DFT results

compound	space group	method	formation energy per atom [eV atom⁻¹]
scandium tantalum phosphide (Sc4TaP5)	Immm, #71	GGA-PBEsol	-1.37